Computed values

crystal, symmetry, system, theory, remark, result
(001)-oriented PPt8Te7 surface, Cm, -, the study of adsorption in HSE06 (starting from r²SCAN's structures), on one of two sides that nearly tie, ΔE_ads(CO) at the HSE06 level 0.05 eV; HSE06 adsorption energy difference E_ads(H) − E_ads(CO) -0.28 eV
(110)-oriented CuLiS4SiZn surface, I-4, slab: large, the study of adsorption in HSE06 (starting from r²SCAN's structures), -, ΔE_ads(CO) at the HSE06 level -0.59 eV
barium indium oxide Ba3In2O6, I4/mmm, (001) surface, the study of adsorption in HSE06 (starting from r²SCAN's structures), -, ΔE_ads(CO) at the HSE06 level -0.34 eV
copper rhenium chloride Cu2ReCl6, Pnn2, "(100) surface, slab: large", the study of adsorption in HSE06 (starting from r²SCAN+rVV10's structures), -, ΔE_ads(CO) at the HSE06 level -0.54 eV
zinc telluride Zn3Te4, C2/c, "(10-4) surface, slab: large", the study of adsorption in HSE06 (starting from r²SCAN+rVV10's structures), -, ΔE_ads(CO) at the HSE06 level -0.23 eV
Tl2SnAs2O6, P-3m1, (0001) surface, the study of adsorption in HSE06 (starting from r²SCAN+rVV10's structures), -, ΔE_ads(CO) at the HSE06 level 0.01 eV
gallium selenide Ga7Se10, C2, (001) surface, the study of adsorption in HSE06 (starting from r²SCAN+rVV10's structures), -, ΔE_ads(CO) at the HSE06 level -0.05 eV
cesium lithium hafnium selenide CsLiHfSe3, Cmcm, "(011) surface, slab: large", the study of adsorption in HSE06 (starting from r²SCAN+rVV10's structures), -, ΔE_ads(CO) at the HSE06 level -0.54 eV
lithium magnesium chromium fluoride LiMg4CrF12, P21212, (310) surface, the study of adsorption in HSE06 (starting from r²SCAN's structures), -, ΔE_ads(CO) at the HSE06 level -0.91 eV
barium copper oxide BaCu2O2, I41/amd, "(100) surface, slab: large", the study of adsorption in HSE06 (starting from r²SCAN's structures), -, ΔE_ads(CO) at the HSE06 level -1.40 eV
(101)-oriented ordered MgHf0.5Ti0.5N2 surface, C2, -, the study of adsorption in HSE06 (starting from r²SCAN+rVV10's structures), -, ΔE_ads(CO) at the HSE06 level -0.78 eV
(110)-oriented chalcopyrite zinc silicon phosphide surface, I-42d, -, the study of adsorption in HSE06 (starting from r²SCAN's structures), -, ΔE_ads(CO) at the HSE06 level -0.33 eV
(110)-oriented chalcopyrite zinc silicon arsenide surface, -, -, the study of adsorption in HSE06 (starting from r²SCAN's structures), -, ΔE_ads(CO) at the HSE06 level -0.36 eV
lanthanum palladium thorium telluride La4Pd2ThTe8, C2, (10-1) surface, the study of adsorption in HSE06 (starting from r²SCAN+rVV10's structures), -, ΔE_ads(CO) at the HSE06 level -0.35 eV
copper zinc gallium sulfide CuZn2GaS4, I-42m, "(102) surface, slab: large", the study of adsorption in HSE06 (starting from r²SCAN's structures), -, ΔE_ads(CO) at the HSE06 level -0.53 eV
mercury aluminum sulfide HgAl2S4, P-42c, "(101) surface, slab: large", the study of adsorption in HSE06 (starting from r²SCAN+rVV10's structures), -, ΔE_ads(CO) at the HSE06 level -0.65 eV